According to DFT-PBEsol, monoclinic InGaAl2N4 in Cm, #8 (remark: without LO-TO splitting) has a top optical phonon of 710 cm⁻¹.
According to DFT-r2SCAN, Pd$_6$Au$_2$Zn$_3$Cd in I4mm has a volume of 15.2 Å³ per atom.
At the DFT-PBEsol level, Al3B2P5 in R3m (remark: without LO-TO splitting) shows a top optical phonon of 711 cm⁻¹.
According to DFT-PBEsol, Si$_3$Ge$_2$Sn in Imm2 has a theoretical band gap of 0.21 eV.
At the DFT (LDA) level, Ba$_2$SiGeO$_6$ in Fm$\bar{3}$m shows a theoretical smallest direct gap of 0.152 eV.
According to mBJ, BTeF in Amm2 has a hole mass (harmonic mean over directions) of 0.793 m_e.
At the DFT-r2SCAN level, Ca3NbSn2O9 in P-3m1 shows a volume of 13.0 Å³ per atom.
At the DFT (LDA) level, SrIrAl$_4$Si$_2$ in P4/mmm shows an energy of formation of -0.58 eV per atom.